DFT results

## bare C54-TiSi2(001), HfCl4 adsorbed on a full inhibitor layer of butylphosphonic acid (bound by BuPO3H2 → PC4H10O3* + H*; 3.8 per nm²), less one molecule per cell,, 1.57 nm² cell
rev-vdW-DF2//r²SCAN+rVV10 results
remark: not checked against measurements; includes a rearrangement of the surface; the slab has a lower form
molecular ΔE_ads (negative for binding): -1.69 eV

## amorphous 3:1:2 indium-gallium-zinc oxide, In atom (bonded to 6 O at 1.99 to 2.54 Å), defect-free, quenched sample 7
LAK on r²SCAN geometries results
remark: such values missed their lab check, which had only other elements; a learned potential made the glass
¹¹⁵In quadrupolar coupling constant C_Q: -428 MHz

## adsorbed SiI3N(C(CH3)(NCH3))(CH3) on the Co/Si-terminated (100) surface of CoSi
detailed balance with unit sticking on r²SCAN+rVV10//rev-vdW-DF2 results
remark: the same calculation in rev-vdW-DF2 missed its lab check on binding energies; a lower, chelated state may have been missed; some starts fell apart, so it may be short-lived; the slab's lower magnetic state isn't used
lg(k_des/s⁻¹) at T = 200 °C: -2.3
lg(k_des/s⁻¹) at T = 300 °C: 1.8
lg(k_des/s⁻¹) at T = 400 °C: 4.7

## amorphous InGaZnO4 with 6.9 OH per nm², reaction O-H* + Hf(NMe2)4 → O-Hf(NMe2)3* + HNMe2 (Hf(NMe2)4 = tetrakis(dimethylamido)hafnium), 1.16 nm² cell
rev-vdW-DF2//r²SCAN+rVV10 results
remark: not checked against measurements; one patch of a glass that a learned potential made; the slab has a lower form
energy of the adsorbed products relative to the separated reactants: -2.54 eV
reaction energy including product desorption, relative to the separated reactants: -1.74 eV
reaction energy from the separated reactants to the separated products, with the surface annealed: -1.82 eV
reaction energy for desorption of the gaseous product: 0.81 eV

## gas-phase dissociation SiMe3(nPr) → SiMe2(nPr) + CH3
r²SCAN-D4//ωB97X-D3(BJ) results
remark: not checked against measurements
bond dissociation energy at 0 K: 3.63 eV

## α-Al2O3 (R-3c), Ag(i) defect
HSE results
remark: a lower state may be missing; the guest may have taken a host atom's site; this method missed its lab check on levels
ZPL (e⁻ capture at q = +2): 5.66 eV
lattice relaxation energy for electron capture by the +2 charge state: 1.48 eV
mean phonon energy ħω for electron capture at q = +2: 78 meV
lower bound to the Huang-Rhys S factor for electron capture at a centre in charge state +2: 19.0
configuration-coordinate crossing-point barrier for electron capture by the +2 charge state: 2.95 eV
PL peak position for radiative electron capture by the +2 charge state: 4.18 eV

## Ru atom inserted into amorphous Zn2SiO4, charge +2, Fermi level at mid-gap, mean over cells' lowest sites
r²SCAN+rVV10 on r²SCAN geometries results
remark: not checked against measurements; a learned potential made the glass
solution energy relative to bulk Ru: 2.00 eV
solution energy relative to a free ruthenium atom: -4.67 eV

## reaction AlH(Cp)* → AlH* + (Cp)* on Al/Ir-terminated IrAl(110)
r²SCAN+rVV10//rev-vdW-DF2 results
remark: this method puts whole depositions too far uphill
reaction energy relative to isolated adsorbed species, without coadsorbate interactions: 0.32 eV

## P42/nmc tetragonal HfO2 containing 6.25% silicon on the metal sites, clamped to the polar phase's (111) plane at +3% biaxial strain, in its own lowest orientation, one quasi-random Hf30Si2O64 cell
r²SCAN+rVV10 results
remark: the tetragonal cell is distorted, and is tetragonal only on average
density: 9.924 g/cm³
effective polar phonon frequency ω_eff: 268 cm⁻¹

## amorphous SiO2 with 4.1 OH per nm², band of the bend of OH bonded to Si (mixed with the Si-O stretch of OH bonded to Si; motion of the slab's own bonds; the 2nd highest in wavenumber of 4 such; one mode per cell) at the reacting site before the step O-H* + SiMe3(NMe2) → O-SiMe2(NMe2)* + CH4, 1.5 nm² cell
r²SCAN+rVV10 results
remark: one small patch, and a learned potential made the glass
contrib. of named motion to band: 43 %

## gaseous AlH2(OiPr)⁺, doublet, cation of: dihydrido(isopropoxo)aluminium
ωB97X-D3(BJ) results
zero-point vibrational energy: 2.972 eV

## bare Si(100) p(2×2) surface with tilted dimers, C atom (bonded to N and 2 C; one of 2 alike) of intact adsorbed benzotriazole, coverage 0.85 per nm²
HSE06 ΔSCF on r²SCAN+rVV10 geometries results
remark: its lab check passed, but had no case like this; less sure, as electrons probably drifted into a level that the hole pulls down
C 1s core-electron binding energy (CEBE) from the adsorbate-free substrate's vacuum level on a scale anchored to one measured line: 291.15 eV